Task: estimate the MACE-MPA-0 (machine-learned potential) result for Sn3Ge4C in R3m.
Answer: energy of mixing from Sn3Ge5 and Sn3C5 in the P-43m structure 47.37 meV/atom